At the LAK on r2SCAN geometries level, an O atom (bonded to 2 In, 1 Ga and 1 Zn; 2.79 Å from the defect) at an O vacancy holding one H (charge +1; as H on metal; the missing O was bonded to 2 Ga and 1 Zn; nearest metals Ga at 1.8 Å, Zn at 2.0 Å, Ga at 2.8 Å, Zn at 3.2 Å and In at 3.3 Å) in InGaZnO4 with an amorphous structure (remark: such values missed their lab check; a learned potential made the glass) shows a NQCC C_Q for ¹⁷O of 2.28 MHz.